Within scalar-relativistic r2SCAN, an isolated pair of neutral Be and Pd atoms (lowest electronic state found, classical scattering by the repulsive part of the potential, Be striking Pd at rest, by laboratory energy) (remark: not checked against measurements) is found to have a nuclear stopping cross section at 108 eV of 34.2 eV Å², a nuclear stopping cross section at 325 eV of 57.2 eV Å², a nuclear stopping cross section at 1085 eV of 85.0 eV Å² and a nuclear stopping cross section at 3254 eV of 108 eV Å².
Within r2SCAN+rVV10, SiMe3(OEt) adsorbed on diamond(100)-(2×1), with one H on each dimer atom (molecular adsorption, coverage 0.99 nm⁻²) (remark: not checked against measurements) is found to have an E_slab+ads − E_slab − E_ads,free of -0.51 eV.